DFT results

When NiHf(BO3)2 [Pnn2] is calculated with r2SCAN+U, the formation energy is -2.6 eV/atom. When monoclinic RbZnHTe [P2_1/m, No. 11] is calculated with r²SCAN, the formation energy is -0.6 eV/atom. We ran r²SCAN on trigonal CaAs2O6 [P-31m, No. 162] and found that its formation energy is -1.9 eV/atom. We ran r²SCAN on Mg2Ga3IrO8 [R-3m] and found that its formation energy is -2.1 eV/atom. When cubic Ba2CdSeO6 [Fm-3m, No. 225] is calculated with r²SCAN, the formation energy is -1.9 eV/atom. When Mg6ScHf5N12 [P2/m] is calculated with LDA, the formation energy is -1.7 eV/atom. When cubic DyMgNi4 [F-43m, No. 216] is calculated with r²SCAN, the formation energy is -0.4 eV/atom. We ran r²SCAN on tetragonal Ir2AgAs2Cl [I4/mmm, No. 139] and found that its formation energy is -0.4 eV/atom. We ran r²SCAN on orthorhombic ordered In0.25Al0.75P [Pmc2_1, No. 26] and found that its formation energy is -0.6 eV/atom. When KCrO2 [R-3m] is calculated with r2SCAN+U, the formation energy is -2.1 eV/atom. When tetragonal ordered TaCoGe0.5Si0.5 [I-42d, No. 122] is calculated with r²SCAN, the formation energy is -0.5 eV/atom. We ran r²SCAN on hexagonal Sc2Ru3Si [P6_3/mmc, No. 194] and found that its formation energy is -0.6 eV/atom. We ran HSE on tetragonal CaCdSi2N4 [I-4, No. 82] and found that its formation energy is -0.9 eV/atom. We ran r²SCAN on orthorhombic MnCo [Cmmm, No. 65] and found that its formation energy is -0.2 eV/atom. We ran LDA on orthorhombic TaIr2 [Pnma, No. 62] and found that its formation energy is -0.6 eV/atom. When ScHf6TaGe16 [Cmm2] is calculated with r²SCAN, the formation energy is -0.4 eV/atom. When Ti8Ta17W7 [Fm-3m] is calculated with r²SCAN, the formation energy is 0.0 eV/atom. When orthorhombic Ni3Cd2Sn [Fmm2, No. 42] is calculated with r²SCAN, the formation energy is 0.0 eV/atom. When rhombohedral barium aluminum tantalate [R-3m, No. 166] is calculated with r²SCAN, the formation energy is -3.3 eV/atom. When monoclinic ordered PbZr0.75Ti0.25O3 [Pm, No. 6] is calculated with HSE, the formation energy is -2.5 eV/atom. We ran r²SCAN on monoclinic NaSrSbO4 [P2_1/c, No. 14] and found that its formation energy is -2.2 eV/atom. We ran r2SCAN+rVV10 on rhombohedral Hf3Cu3Sn3Sb [R3c, No. 161] and found that its formation energy is -0.3 eV/atom. When monoclinic Sc4Hf2Ta4SnC8 [P2/m, No. 10] is calculated with r²SCAN, the formation energy is -0.8 eV/atom. We ran r²SCAN on orthorhombic La16Rh15In8C [Imm2, No. 44] and found that its formation energy is -0.7 eV/atom. We ran r²SCAN on La2Te2O7 [Fd-3m] and found that its formation energy is -2.2 eV/atom. We ran vdW-DF3-opt2 on monoclinic AsP6 [P2, No. 3] and found that its formation energy is 0.0 eV/atom. When W4Al [R-3m] is calculated with r²SCAN, the formation energy is 0.0 eV/atom. When hexagonal Be3Rh2I12 [P622, No. 177] is calculated with r²SCAN, the formation energy is -0.5 eV/atom. When monoclinic double perovskite Sr2CaMoO6 is calculated with r2SCAN+rVV10, the formation energy is -3.0 eV/atom. When hexagonal CsScSe2 [P6_3/mmc, No. 194] is calculated with r2SCAN+rVV10, the formation energy is -1.9 eV/atom. When monoclinic Ag18AuHg3In6 [C2/m, No. 12] is calculated with r²SCAN, the formation energy is 0.0 eV/atom. When tetragonal CaNi4Zn8 [I4/mmm, No. 139] is calculated with r²SCAN, the formation energy is -0.3 eV/atom.